Simulation summary

formula & case & functional & remark & transition-state C–O distance (reacting atoms) [Å] & transition-state Hf–N distance (reacting atoms) [Å] & transition-state C–N distance (reacting atoms) [Å] & transition-state Hf–O distance (reacting atoms) [Å] \\
\hline
amorphous Si3N4 with 4.3 NH2 and 4.3 NH per nm² & reaction N-[C4H8O]* + Hf(OtBu)4 → N-Hf(OtBu)3* + [C4H8O]OtBu* (Hf(OtBu)4 = tetrakis(tert-butoxo)hafnium) at a full inhibitor layer of butanal (bound by butanal → C4H8O*; 0.9 per nm²), 1.16 nm² cell & r2SCAN+rVV10 & an unconfirmed saddle; one patch of a glass that a learned potential made; the slab has a lower form & 2.57 & 2.24 & 2.75 & 2.09 \\